Simulation summary

| Compound | Space group | Theory | Result |
|---|---|---|---|
| Tl2PtBrCl5 | I4mm, No. 107 | r²SCAN+rVV10 | electron mass m* in the basal (ab) plane 0.67 m_0; electron mass parallel to the c-axis 0.51 m_0 |
| ordered GeBr1.5Cl0.5 | C2/m, No. 12 | r²SCAN+rVV10 shifted to the HSE06 gap | threshold energy for direct absorption of 1 per micrometer 3.34 eV; calculated onset energy in excess of the band gap E_g 0.38 eV; threshold energy for direct absorption of 10 per micrometer 4.07 eV; direct optical absorption coefficient α at λ = 589 nm 0.00 per μm; ideal PCE at 0.5 μm absorber thickness (direct transitions only) 2.6 % |
| CsCoInF6 | Imma, No. 74 | r²SCAN+U | E_f -2.76 eV/atom |
| EuSiTeO6 | P312, No. 149 | r²SCAN | europium 5d density of states at the Fermi energy per eV per europium atom 0.003; europium 4f density of states at the Fermi energy per eV per europium atom 3.34; silicon 3p density of states at the Fermi energy per eV per silicon atom 0.001; tellurium 5s density of states at the Fermi energy per eV per tellurium atom 0.044; tellurium 5p density of states at the Fermi energy per eV per tellurium atom 0.002; oxygen 2p density of states at the Fermi energy per eV per oxygen atom 0.016 |
| Hf3CoCu2Al3 | P-62m, No. 189 | r²SCAN | bulk modulus 148 GPa |
| Mn2Sn3O8 | C2/m, No. 12 | r²SCAN+U | ∂E_g/∂p 3.4 meV/GPa; calculated slope of E_g versus the natural logarithm of volume -0.43 eV; calculated a_V (lowest direct gap) -0.43 eV; d ln M/d ln V 0.02; incompressibility K 126 GPa |
| AcScO2Se | P4mm, No. 99 | r²SCAN | distance to the convex hull 75 meV per atom; cohesive energy (E_coh) 6.45 eV/atom; mass density 6.22 g/cm³; SOC-corrected formation energy -3.293 eV/atom |
| ZrFeRhSi2 | I-4m2, No. 119 | r²SCAN | plasma energy ħω_p 3.01 eV; square root of the mean-square Fermi velocity 3.01 ×10⁵ m/s; ρλ 17.3 ×10⁻¹⁶ Ω m²; lowest plasma frequency ω_p 2.71 eV; max. plasma freq. 3.54 eV; electrical resistivity times electron mean free path (ρ·λ) for transport along the best axis 13.4 ×10⁻¹⁶ Ω m² |